First-principles data

[DFT-HSE06] wurtzite GaN (space group P63mc), B on Ga's site next to Li on Ga's site, charge -1, spin 1/2, about C1 symmetry, nucleus: Li with 3 N at 1.95 to 1.96 Å, part of the defect, 2.56 Å from the atom with the most spin: ⁷Li Fermi contact coupling A_iso = -4.24 MHz, ⁷Li dipolar hyperfine coupling T (A∥ = a_iso + 2T) = 2.16 MHz, ⁷Li quadrupolar coupling constant CQ = -0.41 MHz, ηQ = 0.03, integrated spin magnetization in the atom's Voronoi volume = 0.017 electrons, p-orbital spin population in the atom's PAW sphere = 0.001 electrons
[DFT-HSE06] monoclinic Ga2O3, calcium–lithium complex (Ca_Ga–Li_Ga), charge -2, spin 1/2, on the Ga site with 4 O at a mean 1.84 Å and the Ga site with 6 O at a mean 2.00 Å, about C1 symmetry, nucleus: Li with 4 O at 1.84 to 1.95 Å, part of the defect, 1.95 Å from the atom with the most spin: ⁷Li Fermi contact coupling A_iso = -1.99 MHz, ⁷Li dipolar hyperfine coupling T (A∥ = a_iso + 2T) = 3.36 MHz, ⁷Li quadrupolar coupling constant CQ = -0.18 MHz, integrated spin magnetization in the atom's Voronoi volume = 0.001 electrons
[DD-PBE0 on HSE06 geometries] 2H-AlN, lithium–oxygen complex (Li_Al–O_N), charge 0, spin 1/2, about Cs symmetry, nucleus: Li with 3 N at 1.92 to 2.35 Å and 1 O at 2.03 Å, part of the defect, 2.35 Å from the atom with the most spin: ⁷Li Fermi contact coupling A_iso = -8.13 MHz, ⁷Li dipolar hyperfine coupling T (A∥ = a_iso + 2T) = 2.68 MHz, integrated spin magnetization in the atom's Voronoi volume = 0.023 electrons